formula & symmetry & method & energy of formation [eV per atom] \\
\hline
NbSe4 & P4/mcc & GGA-PBEsol & -0.59 \\